DFT results

Crystal & Space group & Case & Theory & Remark & Result \\
\hline
Zr$_{2}$CN & R$\bar{3}$m, No. 166 & - & PBEsol & - & density of states within about 0.2 eV of the Fermi energy 0.252 states/eV per atom; average band velocity magnitude at E$_{F}$ 8.169 10⁵ m/s \\
W$_{2}$Nb & I4/mmm, No. 139 & (001) surface, 19.4 Å thick layer & PBEsol & - & density of states within about 0.2 eV of the Fermi energy 1.028 states/eV per atom \\
ScTaGe4 & F222 & (110) surface, 6.7 Å film & PBE & - & density of states within about 0.2 eV of the Fermi energy 0.467 states/eV per atom \\
MoPt2-type Pt$_{2}$V & - & (001) surface, 4.2 Å thick layer & PBE & - & density of states within about 0.2 eV of the Fermi energy 1.896 states/eV per atom \\
full-Heusler GaZrCo$_{2}$ & Fm$\bar{3}$m, No. 225 & (110) surface, 6.3 Å thick layer & r²SCAN & - & density of states within about 0.2 eV of the Fermi energy 0.582 states/eV per atom; spin polarisation in the vicinity of the Fermi level -12.11 %; largest atomic spin magnetic moment 1.080 μ_B \\
ordered Ta$_{0.5}$Nb$_{0.5}$C & R$\bar{3}$m, No. 166 & (11$\bar{2}$0) surface, 9.4 Å thick layer & WC & - & density of states within about 0.2 eV of the Fermi energy 0.377 states/eV per atom \\
WTiC & P3m1, No. 156 & (11$\bar{2}$0) surface, 4.5 Å thick layer & PBE & - & density of states within about 0.2 eV of the Fermi energy 0.784 states/eV per atom \\
ReTi & - & film with its surfaces parallel to the (010) planes, ~9 Å slab cut parallel to {110} of the cubic parent structure, with Nb occupying the outermost Ti sites & RPBE & - & density of states within about 0.2 eV of the Fermi energy 0.812 states/eV per atom \\
Mo$_{3}$CrC$_{2}$N$_{2}$ & P$\bar{6}$m2, No. 187 & - & PBEsol & - & density of states within about 0.2 eV of the Fermi energy 0.355 states/eV per atom; shear modulus (VRH average) 251.5 GPa; E$_{Hill}$ 615.6 GPa; C$_{11}$ 653.2 GPa; C$_{12}$ 194.8 GPa; C$_{13}$ 202.7 GPa \\
ordered Ta$_{2}$Se$_{0.5}$S$_{0.5}$ & P4mm, No. 99 & - & PBEsol & - & density of states within about 0.2 eV of the Fermi energy 0.526 states/eV per atom \\
HfTiSi4 & C2/m & (001) surface, 6.4 Å film & r²SCAN & - & density of states within about 0.2 eV of the Fermi energy 0.343 states/eV per atom \\
rutile WO2 & P42/mnm & - & PBEsol & - & density of states within about 0.2 eV of the Fermi energy 0.249 states/eV per atom \\
Co$_{4}$Fe & C2/m, No. 12 & - & PBEsol & - & density of states within about 0.2 eV of the Fermi energy 1.004 states/eV per atom; spin polarisation in the vicinity of the Fermi level -65.37 %; largest atomic spin magnetic moment 2.480 μ_B \\
NiAl & R-3m & (10-10) surface, 3.9 Å film & r2SCAN+rVV10 & - & density of states within about 0.2 eV of the Fermi energy 0.600 states/eV per atom \\
TiS2 & P63/mmc & - & LDA & doubtful & density of states within about 0.2 eV of the Fermi energy 0.330 states/eV per atom \\
SnSTe & P3m1 & - & PBEsol+D3(BJ)+SOC & - & density of states within about 0.2 eV of the Fermi energy 0.323 states/eV per atom \\
TiGeSi & C2/c, No. 15 & - & PW91 & - & density of states within about 0.2 eV of the Fermi energy 0.367 states/eV per atom \\
PtPd3Ni2Si3 & Amm2 & (010) surface, 21.1 Å film & PBEsol & - & density of states within about 0.2 eV of the Fermi energy 0.262 states/eV per atom \\
AlSrGe & - & film with its surfaces parallel to the (11$\bar{2}$0) planes, ~11 Å thick, indexed on the ordered crystal's axes, outermost Al replaced by Zn & r²SCAN & - & density of states within about 0.2 eV of the Fermi energy 0.397 states/eV per atom \\
TiRuNiAl & P4mm & (110) surface, 6.5 Å film & PBE & - & density of states within about 0.2 eV of the Fermi energy 0.501 states/eV per atom \\
ordered PdGe$_{0.5}$Si$_{0.5}$ & Pmn2$_{1}$, No. 31 & - & PBEsol & - & density of states within about 0.2 eV of the Fermi energy 0.266 states/eV per atom \\
ZrHf$_{2}$CN & R3m, No. 160 & (11$\bar{2}$0) surface, 9.7 Å thick layer & PBEsol & - & density of states within about 0.2 eV of the Fermi energy 0.689 states/eV per atom \\
Ni$_{2}$P$_{2}$As$_{3}$F$_{3}$ & Cm, No. 8 & 2D sheet, 2L & rev-vdW-DF2 & doubtful & density of states within about 0.2 eV of the Fermi energy 0.232 states/eV per atom \\
PbSrNb2O6 & I-42m & (100) surface, 5.7 Å film & PBE & doubtful: the average over energy may be far from the value at the Fermi level itself, and can even change the other way & density of states within about 0.2 eV of the Fermi energy 0.308 states/eV per atom \\